Simulation summary

| Compound | Symmetry | Case | Functional | Remark | Result |
|---|---|---|---|---|---|
| H₂O on an otherwise clean Cu(110) surface | - | molecular adsorption, coverage 0.93 nm⁻² | r2SCAN+rVV10 | - | net Bader charge on the adsorbate 0.00 e; work function change on adsorption -0.21 eV |
| HCl* → Cl* + H* on CO-precovered Ir(111) (5.8 CO/nm²) | - | 1.03 nm² of surface per periodic cell | optB88-vdW//rev-vdW-DF2 | the same calculation in rev-vdW-DF2 missed its lab check on clean surfaces' barriers; it binds differently on the clean surface | energy of the transition state less that on the clean surface, both relative to the gas 0.01 eV |
| amorphous In-Ga-Zn oxide (In:Ga:Zn = 1:1:2) | - | O atom (bonded to 2 Ga and 2 Zn; 3.91 Å from the defect) at an O vacancy holding one H (charge -1; as H on metal; the missing O was bonded to 2 Ga and 1 Zn; nearest metals In at 1.8 Å, Zn at 2.1 Å, Ga at 2.7 Å, In at 3.0 Å and Ga at 3.1 Å) | LAK on r2SCAN geometries | such values missed their lab check; a learned potential made the glass; it may ionize in a larger cell; metals trap two of the electrons, and in HSE06 such forms are almost never as stable as charge +1 | quadrupole coupling C_Q of ¹⁷O -1.44 MHz |
| nickel silicide NiSi₂ | Fm3̄m | free-standing (110) slab, 3.05 nm thick,, 16 ML thick | RPBE on rescaled r2SCAN geometries | not checked against measurements | excess energy over the bulk crystal (0 K) 0.052 eV/atom; excess energy per nominal surface area (0 K) 0.94 J/m² |
| amorphous-phase Ga₂O₃ | - | O atom (neighbours Ga at 1.88 Å (which has 3 O), Ga at 1.93 Å (5 O), Ga at 1.98 Å (5 O), Ga at 2.27 Å (5 O); 2.89 Å from the defect) at interstitial H (charge -1; as H on metal; nearest metals Ga at 1.5 Å, Ga at 2.9 Å, Ga at 2.9 Å, Ga at 3.0 Å and Ga at 3.0 Å) | LAK on r2SCAN geometries | such values missed their lab check; a learned potential made the glass; usually not the lowest form at this charge; includes a lasting rearrangement of the glass | quadrupole coupling C_Q of ¹⁷O 3.10 MHz; field-gradient asymmetry η 0.42 |
| SiCH₃ adsorbed on the (110) facet of tetragonal-phase MoSi₂ terminated by molybdenum and silicon | - | - | rev-vdW-DF2 | this method missed its lab check | formation energy (against CH4(g), SiH4(g) and H2(g)) -0.56 eV |
| aluminum diffusion along the coincidence-site-lattice interface between copper (111) and nitrogen-terminated TiN(111) | - | coincidence-site match of 4:3 surface cells, θ = 30°, TiN strain -2.4%, -2.4% | DFT-r2SCAN | this method missed its lab check; an idealized interface | migration barrier of the pair of substitutional Al and a vacancy on Cu sites (along [-101]) 0.82 eV; migration barrier of the pair of substitutional Al and a vacancy on Cu sites (along [1-21]) 0.82 eV |
| bare Ru(0001) | - | reaction benzotriazole → C6H4N3* + H* (by C-H scission), 1.01 nm² cell | optB88-vdW//r2SCAN+rVV10 | r2SCAN+rVV10 missed its lab check on barriers | activation barrier (from the adsorbed state) 0.87 eV; transition-state energy (relative to the separated reactants) -1.58 eV |
| the reaction Hf(HN(CH3)2)(NH2)* → Hf(NH2)* + HN(CH3)2* on Hf/N-terminated HfN(100) | - | - | optB88-vdW//rev-vdW-DF2 | this method puts whole depositions too far uphill; the program warned about an electronic state | reaction energy (each species adsorbed separately) 0.06 eV |
| gas-phase reaction CH3CCC(CH3)O → CH3C(O)CCCH2 + H | - | - | a collision-limit estimate on PBE0-D3(BJ) with Lindemann falloff | not checked against measurements | log10 of an upper bound on the rate constant in s⁻¹ (300 °C, in 100 Pa of N2) -15.8 |
| amorphous HfO2 with 6.7 F per nm² | - | reaction Hf(acac)* + 3 F* → Hf vacancy + HfF3(acac)(g) at a top Hf atom (originally bonded to 5 F and 1 O), 1.19 nm² cell | r2SCAN+rVV10 | not checked against measurements; a state may be metastable; one patch of a glass that a learned potential made; the surface is metastable, as it has a lower form | desorption energy of the etch product 4.46 eV |
| amorphous InGaZnO_x (In/Ga/Zn molar ratio 4/1/1) | - | In atom (bonded to 6 O; 3.64 Å from the defect) at an O vacancy holding two H (charge +2; as one H on metal and a hydroxyl; the missing O was bonded to 3 In and 1 Zn; nearest metals Zn at 1.9 Å, In at 2.1 Å, In at 2.2 Å, In at 2.4 Å and In at 3.6 Å) | DFT-r2SCAN | not checked against measurements; a learned potential made the glass; without the cell's charged background, about 0.2 eV higher per unit of positive charge; with the core hole its sign may differ | initial-state In 1s binding-energy shift (relative to its element's mean in the defect-free film) -0.11 eV; initial-state In 1s binding-energy shift (relative to the same atom without the defect) 0.03 eV |
| symmetric [11̄00] tilt GB on the (112̄1) plane in hcp Os | - | - | RPBE | not checked against measurements | work of separation 6.25 J/m² |
| a free-standing (110) film of 4 cation layers cut from rutile (P42/mnm) TiO2 | - | 2×1 cell, with 2 HCl taken up on each face per 38 Å² cell | r2SCAN+rVV10 | not checked against measurements; sensitive to the arrangement of H; the k-mesh can miss a band edge | electron affinity (from the bulk band edge, mean of both faces) 5.28 eV |
| aqueous cleavage of the Si-O bond of SiF2-O in the ring SiF2O(SiH2O)3 (a cluster model of SiO2) by acid hydrolysis with H3O⁺ | - | microsolvated by 3 extra waters, 1 mol/L etchant, associative route | PBE0-D3(BJ)/SMD//B3LYP-D4 | this method missed its lab check; the change with temperature is unreliable; probably too high, as the hydronium must stay beside the bond | log10 of the Eyring rate per bond in s⁻¹ (80 °C, 1 mol/L of etchant) -0.9; log10 of the Eyring rate per bond in s⁻¹ (160 °C, 1 mol/L of etchant) -0.5 |
| rutile SnO₂ | - | (Hᵢ + V_O) complex, charge +1, C2v symmetry, local vibrational mode: the highest of 3 | HSE06 at r2SCAN's lattice | the H fills the vacancy | harmonic wavenumber 1080 cm-1 |
| clean (110) facet of W | - | reaction Hf(NMe2)4 → C8H23HfN4* + H* (by C-H scission; Hf(NMe2)4 = tetrakis(dimethylamido)hafnium) at a full inhibitor layer of 1,3-diisopropylimidazol-2-ylidene (bound by IiPr → C9H15N2* + ½ H2; 1.3 per nm²), less one molecule per cell,, supercell area 1.48 nm², p_gas = 10 Pa | transition-state theory on rev-vdW-DF2//r2SCAN+rVV10 | not checked against measurements; an unconfirmed saddle; its electronic state is in doubt; with estimated vibrations | log10 of the net rate per site in s⁻¹, ignoring competing reactions (150 °C) 4.1; log10 of the net rate per site in s⁻¹, ignoring competing reactions (250 °C) 4.1; log10 of the net rate per site in s⁻¹, ignoring competing reactions (350 °C) 4.0 |
| α-cristobalite SiO2(101) with 4.9 single silanols per nm² | - | Sn atom (in C4H13N2OSn; bonded to O and 2 N, and to O of the surface) of the adsorbed product of the step O-Sn(NMe2)3* + H2O → O-Sn(NMe2)2(OH)* + HNMe2 (earlier: Sn(NMe2)4 binds at O-H and loses NMe2 as HNMe2), coverage 0.61 per nm² | PBEsol ΔSCF on r2SCAN+rVV10 geometries | not checked against measurements; the product may have lower forms | core-level Sn 3d5/2 binding-energy shift (relative to Sn bonded to 4 N in gaseous Sn(NMe2)4) 1.27 eV |
| Lu/Ta co-doped orthorhombic Pbcn HfO₂ with 12.5% Lu and 12.5% Ta on the cation sites | - | σ = 0, single SQS configuration, Hf₂₄Lu₄Ta₄O₆₄ | r2SCAN+rVV10 | not checked against measurements | calculated band gap (counting any defect levels) 4.52 eV |
| gaseous FeOCl⁻ | - | quintet, anion of: chlorooxoiron | ωB97X-D3(BJ) | - | zero-point energy 0.089 eV |
| V_O near the a-HfO₂/a-In₃GaZn₂O₈ interface | - | 0.5 Å into the amorphous In3GaZn2O8 from interface 1, total charge 0, reaction: the O vacancy + H2 → 2 H on its cations | HISS | one path at one site in one model; not checked against measurements | forward barrier 1.06 eV; reverse barrier 1.22 eV; reaction energy (final less initial state) -0.16 eV |
| VCoB3 | Cmcm | r2SCAN structure, axes c < a < b | DFT-r2SCAN | - | product ρλ of resistivity and mean free path (constant mean free path, along a) 11.3 ×10⁻¹⁶ Ω m²; product ρλ of resistivity and mean free path (constant mean free path, along b) 28.9 ×10⁻¹⁶ Ω m²; product ρλ of resistivity and mean free path (constant mean free path, along c) 10.5 ×10⁻¹⁶ Ω m²; product ρλ of resistivity and mean free path (constant mean free path, from the conductivity's mean over directions) 13.7 ×10⁻¹⁶ Ω m² |
| 4H-SiC | - | (V_Si + N_C) complex, 4H polytype, charge -1, spin 1, on the hexagonal site of C and the quasi-cubic site of Si, about Cs symmetry, nucleus: Si with 4 C at 1.84 to 1.90 Å, 1.84 Å from the atom with the most spin, mean of 2 alike | DFT-HSE06 | the isotropic part lacks core polarization | principal ²⁹Si hyperfine value (smallest in size) 9.97 MHz; principal ²⁹Si hyperfine value (middle in size) 11.7 MHz; principal ²⁹Si hyperfine value (largest in size) 12.3 MHz |
| amorphous Ga-Zn oxide (Ga:Zn = 5:1) | - | Zn atom (bonded to 5 O; 3.77 Å from the defect) at an O vacancy holding one H (charge +1; as H on metal; the missing O was bonded to 3 Ga; nearest metals Ga at 2.0 Å, Ga at 2.4 Å, Ga at 2.5 Å, Ga at 3.1 Å and Zn at 3.5 Å) | DFT-r2SCAN | such values missed their lab check; a learned potential made the glass | quadrupole coupling C_Q of ⁶⁷Zn -18.2 MHz; field-gradient asymmetry η 0.12 |